First-principles data

Ga4AlPAs4 (R3m) ((0001) plane strained biaxially by -1.5%) was studied in r2SCAN (remark: without LO-TO splitting), where its maximum zone-center phonon frequency (no LO-TO splitting) equals 441 cm⁻¹.
Mg3TaN3 (Cmcm) (+2% biaxial strain in the (100) plane) was studied in PBEsol (remark: without LO-TO splitting), where its maximum zone-center phonon frequency (no LO-TO splitting) equals 852 cm⁻¹.